DFT results

Crystal	Space group	Case	Functional	Remark	Result
β-gallium(III) oxide	-	substitutional Si impurity at the Ga site paired with a substitutional C impurity at the O site (Si_Ga–C_O), charge -1, on the O site with 4 Ga at 1.87 to 2.07 Å and the Ga site with 4 O at 1.84 to 1.87 Å	DFT-r2SCAN	such values missed their lab check	initial-state O 1s binding-energy shift from the perfect crystal (mean over 2 atoms 2.2 Å from the defect's centre) 0.13 eV; initial-state O 1s binding-energy shift from the perfect crystal (one atom 2.3 Å from the defect's centre) -0.02 eV; initial-state O 1s binding-energy shift from the perfect crystal (mean over 2 atoms 3.1 Å from the defect's centre, the lower in value of 2 sorts there) -0.66 eV; initial-state O 1s binding-energy shift from the perfect crystal (mean over 2 atoms 3.1 Å from the defect's centre, the higher in value of 2 sorts there) -0.60 eV; initial-state O 1s binding-energy shift from the perfect crystal (mean over 2 atoms 3.5 Å from the defect's centre, the lower in value of 2 sorts there) -0.95 eV; initial-state O 1s binding-energy shift from the perfect crystal (one atom 3.5 Å from the defect's centre, the higher in value of 2 sorts there) -0.84 eV
alpha-aluminum oxide	R-3c	substitutional Cl impurity at the O site paired with a substitutional Cl impurity at the O site (Cl_O–Cl_O), charge +2	DFT-r2SCAN	such values missed their lab check	initial-state O 1s binding-energy shift from the perfect crystal (one atom 1.8 Å from the defect's centre) 0.92 eV; initial-state O 1s binding-energy shift from the perfect crystal (one atom 2.2 Å from the defect's centre) 0.88 eV; initial-state O 1s binding-energy shift from the perfect crystal (one atom 2.3 Å from the defect's centre, the lower in value of 2 sorts there) -0.43 eV; initial-state O 1s binding-energy shift from the perfect crystal (one atom 2.3 Å from the defect's centre, the higher in value of 2 sorts there) 0.83 eV; initial-state O 1s binding-energy shift from the perfect crystal (mean over 2 atoms 3.5 Å from the defect's centre) 1.33 eV; initial-state O 1s binding-energy shift from the perfect crystal (one atom 3.7 Å from the defect's centre) 1.22 eV
magnesium oxide	-	substitutional B impurity at the Mg site (B_Mg), charge -1	DFT-r2SCAN	such values missed their lab check	initial-state O 1s binding-energy shift from the perfect crystal (one atom 1.4 Å from the defect's centre) 1.89 eV; initial-state O 1s binding-energy shift from the perfect crystal (mean over 4 atoms 2.4 Å from the defect's centre) -1.08 eV; initial-state O 1s binding-energy shift from the perfect crystal (one atom 3.0 Å from the defect's centre) -1.37 eV; initial-state O 1s binding-energy shift from the perfect crystal (one atom 3.3 Å from the defect's centre) -0.19 eV
baddeleyite (zirconium dioxide)	-	O interstitial paired with a substitutional Ge impurity at the Zr site (O_i–Ge_Zr), charge 0, on the O site with 4 Zr at 2.15 to 2.27 Å	DFT-r2SCAN	such values missed their lab check	initial-state O 1s binding-energy shift from the perfect crystal (one atom 1.0 Å from the defect's centre) 2.80 eV; initial-state O 1s binding-energy shift from the perfect crystal (one atom 1.9 Å from the defect's centre) 1.60 eV; initial-state O 1s binding-energy shift from the perfect crystal (one atom 2.2 Å from the defect's centre, the lower in value of 2 sorts there) 0.25 eV; initial-state O 1s binding-energy shift from the perfect crystal (mean over 2 atoms 2.2 Å from the defect's centre, the higher in value of 2 sorts there) 0.38 eV; initial-state O 1s binding-energy shift from the perfect crystal (one atom 2.4 Å from the defect's centre) -0.24 eV; initial-state O 1s binding-energy shift from the perfect crystal (one atom 2.5 Å from the defect's centre) -0.63 eV
IGZO	P2/m	substitutional Se impurity at the O site (Se_O), Ga and Zn ordered in rows, charge +4, on the O site with 1 Ga at 1.94 Å and 3 In at 2.21 to 2.23 Å	DFT-r2SCAN	such values missed their lab check	initial-state O 1s binding-energy shift from the perfect crystal (one atom 2.1 Å from the defect's centre) 3.11 eV; initial-state O 1s binding-energy shift from the perfect crystal (one atom 2.5 Å from the defect's centre, the lower in value of 2 sorts there) 1.81 eV; initial-state O 1s binding-energy shift from the perfect crystal (one atom 2.5 Å from the defect's centre, the higher in value of 2 sorts there) 2.90 eV; initial-state O 1s binding-energy shift from the perfect crystal (one atom 2.8 Å from the defect's centre) 1.36 eV; initial-state O 1s binding-energy shift from the perfect crystal (one atom 3.1 Å from the defect's centre, the 3rd highest in value of 3 sorts there) 0.92 eV; initial-state O 1s binding-energy shift from the perfect crystal (one atom 3.1 Å from the defect's centre, the 2nd highest in value of 3 sorts there) 1.07 eV
bixbyite indium(III) oxide	Ia-3	In vacancy paired with a substitutional Zr impurity at the In site (V_In–Zr_In), charge -2, on the In site with 6 O at 2.18 Å and the In site with 6 O at 2.13 to 2.23 Å	DFT-r2SCAN	such values missed their lab check	initial-state O 1s binding-energy shift from the perfect crystal (one atom 1.5 Å from the defect's centre) -1.07 eV; initial-state O 1s binding-energy shift from the perfect crystal (one atom 1.6 Å from the defect's centre) -1.22 eV; initial-state O 1s binding-energy shift from the perfect crystal (one atom 2.8 Å from the defect's centre) -1.50 eV; initial-state O 1s binding-energy shift from the perfect crystal (one atom 2.9 Å from the defect's centre, the lower in value of 2 sorts there) -0.71 eV; initial-state O 1s binding-energy shift from the perfect crystal (one atom 2.9 Å from the defect's centre, the higher in value of 2 sorts there) -0.65 eV; initial-state O 1s binding-energy shift from the perfect crystal (one atom 3.1 Å from the defect's centre) -1.51 eV
baddeleyite-type hafnia	-	O interstitial paired with a substitutional Zr impurity at the Hf site (O_i–Zr_Hf), charge -2	DFT-r2SCAN	such values missed their lab check	initial-state O 1s binding-energy shift from the perfect crystal (one atom 1.0 Å from the defect's centre) -1.30 eV; initial-state O 1s binding-energy shift from the perfect crystal (one atom 2.0 Å from the defect's centre) -0.85 eV; initial-state O 1s binding-energy shift from the perfect crystal (one atom 2.1 Å from the defect's centre) -0.56 eV; initial-state O 1s binding-energy shift from the perfect crystal (one atom 2.4 Å from the defect's centre) -0.34 eV; initial-state O 1s binding-energy shift from the perfect crystal (one atom 2.6 Å from the defect's centre) -0.30 eV; initial-state O 1s binding-energy shift from the perfect crystal (one atom 3.0 Å from the defect's centre, the 3rd highest in value of 3 sorts there) -0.68 eV
α-quartz silica	P3221	interstitial F paired with a substitutional F impurity at the O site (F_i–F_O), charge 0	DFT-r2SCAN	such values missed their lab check	initial-state O 1s binding-energy shift from the perfect crystal (one atom 1.4 Å from the defect's centre) 0.00 eV; initial-state O 1s binding-energy shift from the perfect crystal (one atom 1.6 Å from the defect's centre) 0.15 eV; initial-state O 1s binding-energy shift from the perfect crystal (one atom 1.7 Å from the defect's centre) 0.06 eV; initial-state O 1s binding-energy shift from the perfect crystal (one atom 3.4 Å from the defect's centre) 0.19 eV; initial-state O 1s binding-energy shift from the perfect crystal (one atom 3.5 Å from the defect's centre) -0.01 eV; initial-state O 1s binding-energy shift from the perfect crystal (one atom 3.7 Å from the defect's centre, the lower in value of 2 sorts there) -0.23 eV
ordered Hf0.5Zr0.5O2	Pc	substitutional Si impurity at the Hf site paired with a substitutional Al impurity at the Zr site (Si_Hf–Al_Zr), polar orthorhombic phase, Hf and Zr in alternate (001) planes, charge -1	DFT-r2SCAN	such values missed their lab check	initial-state O 1s binding-energy shift from the perfect crystal (one atom 3.9 Å from the defect's centre, the higher in value of 2 sorts there) -0.02 eV
anatase TiO2	I41/amd	interstitial H, charge +1	DFT-r2SCAN	such values missed their lab check	initial-state O 1s binding-energy shift from the perfect crystal (one atom 1.0 Å from the defect's centre) 0.87 eV; initial-state O 1s binding-energy shift from the perfect crystal (mean over 2 atoms 2.1 Å from the defect's centre) 0.03 eV; initial-state O 1s binding-energy shift from the perfect crystal (one atom 2.5 Å from the defect's centre) 0.08 eV; initial-state O 1s binding-energy shift from the perfect crystal (one atom 2.7 Å from the defect's centre) 0.08 eV; initial-state O 1s binding-energy shift from the perfect crystal (mean over 2 atoms 2.9 Å from the defect's centre) 0.11 eV; initial-state O 1s binding-energy shift from the perfect crystal (one atom 3.0 Å from the defect's centre) 0.06 eV
zinc oxide	-	interstitial H paired with a Zn vacancy (H_i–V_Zn), charge -1	DFT-r2SCAN	such values missed their lab check	initial-state O 1s binding-energy shift from the perfect crystal (one atom 1.5 Å from the defect's centre) 0.70 eV; initial-state O 1s binding-energy shift from the perfect crystal (mean over 3 atoms 2.3 Å from the defect's centre) -1.41 eV; initial-state O 1s binding-energy shift from the perfect crystal (one atom 3.2 Å from the defect's centre) -0.38 eV
tetragonal SrTiO3	I4/mcm	vacancy of Sr next to interstitial H, charge -1	DFT-r2SCAN	such values missed their lab check	initial-state O 1s binding-energy shift from the perfect crystal (mean over 2 atoms 4.5 Å from the defect's centre) 0.24 eV; initial-state O 1s binding-energy shift from the perfect crystal (mean over 3 atoms 4.7 Å from the defect's centre) -0.10 eV; initial-state O 1s binding-energy shift from the perfect crystal (one atom 4.9 Å from the defect's centre) -0.10 eV
cassiterite (tin dioxide)	-	O vacancy paired with a substitutional Al impurity at the Sn site (V_O–Al_Sn), charge +1	DFT-r2SCAN	such values missed their lab check	initial-state O 1s binding-energy shift from the perfect crystal (one atom 5.1 Å from the defect's centre) 0.55 eV
bixbyite scandia	-	interstitial H (H_i), charge +1	DFT-r2SCAN	such values missed their lab check	initial-state O 1s binding-energy shift from the perfect crystal (one atom 3.4 Å from the defect's centre, the lower in value of 2 sorts there) 0.23 eV; initial-state O 1s binding-energy shift from the perfect crystal (one atom 3.4 Å from the defect's centre, the higher in value of 2 sorts there) 0.36 eV; initial-state O 1s binding-energy shift from the perfect crystal (one atom 3.8 Å from the defect's centre) 0.36 eV; initial-state O 1s binding-energy shift from the perfect crystal (one atom 4.4 Å from the defect's centre) 0.33 eV; initial-state O 1s binding-energy shift from the perfect crystal (one atom 5.4 Å from the defect's centre) 0.33 eV
bixbyite yttria	-	O vacancy paired with a substitutional N impurity at the O site (V_O–N_O), charge +1	DFT-r2SCAN	such values missed their lab check	initial-state O 1s binding-energy shift from the perfect crystal (one atom 4.3 Å from the defect's centre) 0.12 eV; initial-state O 1s binding-energy shift from the perfect crystal (one atom 4.4 Å from the defect's centre) 0.15 eV; initial-state O 1s binding-energy shift from the perfect crystal (one atom 5.1 Å from the defect's centre) 0.58 eV; initial-state O 1s binding-energy shift from the perfect crystal (one atom 5.2 Å from the defect's centre) 0.50 eV; initial-state O 1s binding-energy shift from the perfect crystal (one atom 5.9 Å from the defect's centre) 0.52 eV
rhombohedral LAO	R-3c	Al vacancy (V_Al), charge -3	DFT-r2SCAN	such values missed their lab check	initial-state O 1s binding-energy shift from the perfect crystal (mean over 6 atoms 2.1 Å from the defect's centre) -1.03 eV
quartz-type germania	-	substitutional Al impurity at the Ge site (Al_Ge), charge -1	DFT-r2SCAN	such values missed their lab check	initial-state O 1s binding-energy shift from the perfect crystal (one atom 4.1 Å from the defect's centre) -0.66 eV